Computed values

At the the Bethe-Salpeter equation (on r2SCAN's bands) level, SmTmO3 (samarium thulium oxide) (Pnma, #62) shows a BSE binding energy of the lowest singlet exciton of 0.575 eV, an energy of the lowest singlet exciton relative to the lowest triplet of 63.4 meV, an oscillator strength of the first bright exciton along its strongest polarization direction of 1.4 per nm³, a total oscillator strength per unit volume of the lowest-energy bright exciton of 0.47 per nm³, a splitting between the lowest singlet and the first non-dark singlet of 0.000 meV and an energy of the first bright exciton relative to the lowest singlet exciton of 0.000 meV.
According to the Bethe-Salpeter equation (on r2SCAN's bands), scheelite-type AgTcO4 has a BSE binding energy of the lowest singlet exciton of 0.470 eV, an energy of the lowest singlet exciton relative to the lowest triplet of 149.3 meV, a splitting between the lowest singlet and the first non-dark singlet of 34 meV and an energy of the first bright exciton relative to the lowest singlet exciton of 59 meV.
According to the Bethe-Salpeter equation (on r2SCAN's bands), Bi2MgNb2O9 (bismuth magnesium niobium oxide) (I4/mmm, #139) has a BSE binding energy of the lowest singlet exciton of 0.228 eV and a splitting between the lowest singlet and the first non-dark singlet of 228 meV.
According to the Bethe-Salpeter equation (on r2SCAN's bands), MgZnSnO4 (magnesium zinc tin oxide) (Imma, #74) has a BSE binding energy of the lowest singlet exciton of 0.276 eV, an energy of the lowest singlet exciton relative to the lowest triplet of 26.7 meV, an oscillator strength of the first bright exciton along its strongest polarization direction of 1.2 per nm³, a total oscillator strength per unit volume of the lowest-energy bright exciton of 0.41 per nm³, a splitting between the lowest singlet and the first non-dark singlet of 0.000 meV and an energy of the first bright exciton relative to the lowest singlet exciton of 0.000 meV.